Computed values

Crystal; Symmetry; System; Method; Remark; Calculated bandgap [eV]
Ag2Ga2SeSTe2; #5; -0.5% biaxial strain in the (001) plane; evGW0@r2SCAN; -; 1.48
ordered Ba0.25Ca0.75S; #65; +4.5% shear strain between [001] and [100]; DFT-HSE06; -; 3.15
NaAgHgGeSSe3; P1; -1% biaxial strain in the (010) plane; DFT-r2SCAN; -; 0.67
HfTiGeSi3; #5; -; HISS; -; 0.00
NaBeP; P4/nmm; -; DFT-r2SCAN; -; 1.94
Hf3C2N; #164; +1.8% shear strain between [0001] and [1-100]; DFT-PBEsol; -; 0.00
AuSeCl; P-1; -; DFT (LDA); -; 0.49
CrMo2Ru6Si3; #71; -; DFT-HSE06; doubtful: the cell isn't fully relaxed; 0.00